Crystal	Symmetry	Method	Result	expt.
Fe2KF7	No. 139	r²SCAN+U	largest atom-resolved magnetic moment 3.87 Bohr magnetons; magnetization 0.00 T; FM stabilisation energy against the most favourable competing order -86 meV per magnetic atom	-
NbI3	No. 193	HSE06	largest atom-resolved magnetic moment 1.24 Bohr magnetons; magnetization 0.00 T	-
HfMn2B4	Immm	r2SCAN	largest atom-resolved magnetic moment 2.45 Bohr magnetons; magnetization 0.87 T; abs((N_↑ − N_↓)/(N_↑ + N_↓)) at EF 6 %; FM stabilisation energy against the most favourable competing order 15.8 meV per magnetic atom	-
CrCsCl3	No. 221	r²SCAN+rVV10	largest atom-resolved magnetic moment 3.55 Bohr magnetons; magnetization 0.37 T; abs((N_↑ − N_↓)/(N_↑ + N_↓)) at EF 100 %; FM stabilisation energy against the most favourable competing order 34 meV per magnetic atom	CrCsCl3 (phase not stated): ordered moment = 3.2 μB (for Cr, neutron diffraction)